Computed values

## SrCaTi2O6 [#121]
HSE results
remark: doubtful: the cell and its end members may not have kept one structure
energy of mixing from CaTiO3 and SrTiO3 in the I4/mcm structure: 8.127 meV/atom